| compound | system | method | remark | result |
|---|---|---|---|---|
| α-cristobalite SiO$_{2}$(101) surface with 4.9 single silanol groups/nm² | reaction O-WF5* + AcOH → O-WF4(OAc)* + HF (co-reactant's ligand exchange; following O-H* + WF6 → O-WF5* + HF; the grafted W is bonded to one O of the surface), slab area 1.63 nm² per cell | transition-state theory on HSE06-D3(BJ)//r2SCAN+rVV10 with a ωB97M-V cluster correction | r2SCAN+rVV10 missed its lab check on barriers; a lower path may exist | log10(r/s⁻¹) per free site from the gas at 1 Torr and 100 °C -4.0; log10(r/s⁻¹) per free site from the gas at 1 Torr and 200 °C -3.3; log10(r/s⁻¹) per free site from the gas at 1 Torr and 300 °C -2.9; log10(r/s⁻¹) per free site from the gas at 1 Torr and 400 °C -2.5; log10 surface reaction rate constant (s⁻¹, from the adsorbed state, 100 °C) -3.8; log10 surface reaction rate constant (s⁻¹, from the adsorbed state, 200 °C) -0.6 |
| (111) surface of germanium with every outermost atom terminated by a single hydrogen atom | etch step (*Ge)2GeF2 + HCl(g) → (*Ge)GeClF2 + *GeH (HCl breaking the Ge-Ge back bond; once the site has reacted with 1 HF), supercell cross-section 1.25 nm² | transition-state theory on r2SCAN+rVV10 | this method missed its lab check on barriers | log10(r/s⁻¹) for barrier crossing per vacant site from the gas at 1 Torr and 25 °C -18.1; log10(r/s⁻¹) for barrier crossing per vacant site from the gas at 1 Torr and 250 °C -9.1; log10(r/s⁻¹) for barrier crossing per vacant site from the gas at 1 Torr and 600 °C -4.2; log10 of the elementary-step rate constant in s⁻¹ from the adsorbed state at T = 25 °C -13.3; log10 of the elementary-step rate constant in s⁻¹ from the adsorbed state at T = 250 °C -2.4; log10 of the elementary-step rate constant in s⁻¹ from the adsorbed state at T = 600 °C 3.4 |